Calculated properties

When C2I4O2Pt2 (C2/c) is calculated with rVV10 (remark: doubtful), the effective mass of electrons is 1.97 m_0.
We ran DFT-r2SCAN on Fe (Fm-3m, #225) (+1.5% [111] uniaxial strain) (remark: doubtful) and found that its magnetic moment is 2.85 μB/atom. Experiment gives unstrained Fe (phase not stated) a saturation moment per atom of 2.22 μB (bulk crystalline).